Calculated properties

monoclinic NaLa2TlTe4 in #10 | vdW-DF-cx | direction-averaged hole mass m_h (harmonic mean) 0.324 m₀
orthorhombic LiCuS in #62 | GGA-PBEsol | direction-averaged hole mass m_h (harmonic mean) 0.851 m₀
rhombohedral Al4P3As in #160 | r2SCAN+D3(BJ) | direction-averaged hole mass m_h (harmonic mean) 0.362 m₀
MgZn3S2Se2 in Cmm2 | GGA-PBEsol | direction-averaged hole mass m_h (harmonic mean) 0.362 m₀ | G_VRH 26.16 GPa | aggregate Young's modulus Y (VRH) 69.36 GPa | VRH Poisson's ratio 0.326 | polycrystalline longitudinal sound velocity 4.878 km s⁻¹